Computed values

rev-vdW-DF2 predicts that SiH$_{3}$N(CH$_{3}$)$_{2}$ adsorbed on Ru/Si-terminated CsCl-type RuSi(110) (remark: this method missed its lab check) has an adsorption energy (negative if bound) of -2.11 eV and a formation energy (against CH4(g), NH3(g), SiH4(g) and H2(g)) of -0.49 eV. DFT-r2SCAN predicts that P21/c monoclinic ZrO$_{2}$ with cation-site Al (12.5%) and anion-site F (6.25%) (stress-free, Zr$_{28}$Al$_{4}$O$_{60}$F$_{4}$ SQS supercell, one configuration) has a mean static permittivity (at fixed strain) of 19.1, a lowest principal static permittivity (at fixed strain) of 16.0, a middle principal static permittivity (at fixed strain) of 19.7 and a highest principal static permittivity (at fixed strain) of 21.5.